First-principles data

We ran Meep, on r2SCAN with the gap of HSE06 on ReAlGe (space group P4/nmm) and found that its contrast of the reticle's dense line/space pattern is 92.4 % and its mask's best-focus shift between two pitches is 5.0 nm. We ran Meep, on r2SCAN on HfIr (space group Cmcm, orthorhombic) and found that its contrast of the reticle's dense line/space pattern is 93.1 % and its mask's best-focus shift between two pitches is 6.5 nm. We ran Meep, on r2SCAN on Co2GaTa (space group Fm-3m, cubic) and found that its contrast of the reticle's dense line/space pattern is 92.9 % and its mask's best-focus shift between two pitches is 8.6 nm. When Ir2GaAl (space group Fm-3m) is calculated with Meep, on r2SCAN+rVV10, the contrast of the reticle's dense line/space pattern is 99.9 % and the mask's best-focus shift between two pitches is 11.9 nm.